Computed values

r2SCAN run on Sr5Al5Sb (space group P-6m2), 121Sb Mössbauer spectrum finished: isomer shift (IS) at the Sb site relative to InSb = 0.83 mm/s, signed quadrupole coupling constant (QCC) of Sb = 1.23 mm/s, principal EFG component Vzz at the Sb site = -2.81 ×10²¹ V/m², η of the EFG at Sb = 0.00
r2SCAN+rVV10 run on Y4SbTe2S (space group P2/m, #10), Mössbauer signal from 121Sb nuclei finished: isomer shift (IS) at the Sb site relative to InSb = 1.69 mm/s, signed quadrupole coupling constant (QCC) of Sb = -0.62 mm/s, principal EFG component Vzz at the Sb site = 1.42 ×10²¹ V/m², η of the EFG at Sb = 0.67
r2SCAN+rVV10 run on MgInSb (space group Pnma, #62), Mössbauer signal from 121Sb nuclei finished: isomer shift (IS) at the Sb site relative to InSb = 0.72 mm/s, signed quadrupole coupling constant (QCC) of Sb = 4.28 mm/s, principal EFG component Vzz at the Sb site = -9.77 ×10²¹ V/m², η of the EFG at Sb = 0.68
r2SCAN+rVV10 run on GaSb-I, Mössbauer signal from 121Sb nuclei finished: isomer shift (IS) at the Sb site relative to InSb = 0.76 mm/s, signed quadrupole coupling constant (QCC) of Sb = 0.00 mm/s
r2SCAN+rVV10 run on Rb3SbS3 (space group P213, #198), Mössbauer signal from 121Sb nuclei finished: isomer shift (IS) at the Sb site relative to InSb = -2.07 mm/s, signed quadrupole coupling constant (QCC) of Sb = 11.63 mm/s, principal EFG component Vzz at the Sb site = -26.5 ×10²¹ V/m², η of the EFG at Sb = 0.00
r2SCAN+rVV10 run on CaZrSb (space group I4/mmm, #139), Mössbauer signal from 121Sb nuclei finished: isomer shift (IS) at the Sb site relative to InSb = 1.93 mm/s, signed quadrupole coupling constant (QCC) of Sb = -0.60 mm/s, principal EFG component Vzz at the Sb site = 1.36 ×10²¹ V/m², η of the EFG at Sb = 0.00
r2SCAN run on Ba2Pd4In3Sb (space group P-4m2), 121Sb Mössbauer spectrum finished: isomer shift (IS) at the Sb site relative to InSb = 0.43 mm/s, signed quadrupole coupling constant (QCC) of Sb = 6.31 mm/s, principal EFG component Vzz at the Sb site = -14.4 ×10²¹ V/m², η of the EFG at Sb = 0.00
r2SCAN run on CaPt2SnSb (space group P21/m, #11), Mössbauer signal from 121Sb nuclei finished: isomer shift (IS) at the Sb site relative to InSb = 1.62 mm/s, signed quadrupole coupling constant (QCC) of Sb = -1.29 mm/s, principal EFG component Vzz at the Sb site = 2.95 ×10²¹ V/m², η of the EFG at Sb = 0.31
r2SCAN+rVV10 run on SbP2 (space group C2/m, #12), Mössbauer signal from 121Sb nuclei finished: isomer shift (IS) at the Sb site relative to InSb = -2.78 mm/s, signed quadrupole coupling constant (QCC) of Sb = 6.47 mm/s, principal EFG component Vzz at the Sb site = -14.8 ×10²¹ V/m², η of the EFG at Sb = 0.34
r2SCAN+rVV10 run on Sr2ZnSbP (space group P21/m, #11), Mössbauer signal from 121Sb nuclei finished: isomer shift (IS) at the Sb site relative to InSb = 1.13 mm/s, signed quadrupole coupling constant (QCC) of Sb = -3.15 mm/s, principal EFG component Vzz at the Sb site = 7.19 ×10²¹ V/m², η of the EFG at Sb = 0.71
r2SCAN run on Ti8VSb2 (space group Immm, #71), Mössbauer signal from 121Sb nuclei finished: isomer shift (IS) at the Sb site relative to InSb = 2.76 mm/s, signed quadrupole coupling constant (QCC) of Sb = -2.26 mm/s, principal EFG component Vzz at the Sb site = 5.16 ×10²¹ V/m², η of the EFG at Sb = 0.68
r2SCAN run on Ca2Pd4Ge3Sb (space group P-4m2, #115), Mössbauer signal from 121Sb nuclei finished: isomer shift (IS) at the Sb site relative to InSb = 0.27 mm/s, signed quadrupole coupling constant (QCC) of Sb = 7.44 mm/s, principal EFG component Vzz at the Sb site = -17.0 ×10²¹ V/m², η of the EFG at Sb = 0.00